According to HSE06, N substituting for O, with H added, near the a-Al2O3/a-InGaZnO4 interface (2.5 Å into the amorphous InGaZnO4 from interface 1) (remark: one site in one model; includes a wider rearrangement of the stack; the passivant doesn't stay bonded at the defect; an unsure charge correction; not checked against measurements) has a binding energy of H relative to interstitial H at 4.7 Å into the amorphous InGaZnO4, positive for bound, E_F at the a-InGaZnO4 VBM of -0.45 eV and a H dissociation energy to interstitial H 4.7 Å into a-InGaZnO4, E_F at mid-gap of a-InGaZnO4 of -0.45 eV.